Calculated properties

Within HSE06 on r2SCAN geometries, an O atom (bonded to 1 In, 1 Ga and 2 Zn; 2.99 Å from the defect) at an O vacancy holding two H (charge +2; as one H on metal and a hydroxyl; the missing O was bonded to 1 In, 1 Ga and 2 Zn; nearest metals Ga at 1.9 Å, Zn at 2.0 Å, Zn at 2.2 Å, In at 3.1 Å and Ga at 3.5 Å) in a-InGaZnO (In:Ga:Zn = 1:3:6) (remark: such values missed their lab check; a learned potential made the glass) is found to have a quadrupole coupling C_Q of ¹⁷O of -2.28 MHz.

Te on W's site in free-standing monolayer 2H-WTe2 was studied in r2SCAN+rVV10 (remark: such values missed their lab check), where its transition level above valence band (-1/-2) equals 1.41 eV, its transition level below conduction band (-1/-2) equals -0.24 eV and its transition level relative to the vacuum level (-1/-2) equals -3.47 eV.